Computed values

Ge1 Tb1 Ti1 [I4/mmm] was studied in r²SCAN (remark: 4f moments left out), where its magnetic moment equals 0.6 Bohr magnetons per atom.
Be1 Cd1 Se2 [I-42d] was studied in r²SCAN, where its mean atomic volume equals 22 Å^3/atom.
The (010) surface of Cs2Ag2ZrTe4 [C222] was studied in DD-RSH-CAM, as a correction to r2SCAN+rVV10, where its ionisation energy (DD-RSH-CAM) equals 2.89 eV and its electron affinity (EA) from the DD-RSH-CAM hybrid functional equals 0.66 eV.
S4 Ta2 Tl1 [Imm2] was studied in r2SCAN+rVV10, where its E_form equals -1.1 eV atom⁻¹.